DFT results

DFT-r2SCAN run on Sc4RuPd3 in P4/mmm finished: formation enthalpy = -0.87 eV atom⁻¹
DFT-r2SCAN run on tetragonal Sn3GaAg4Ba2 in P-4m2 finished: formation enthalpy = -0.38 eV atom⁻¹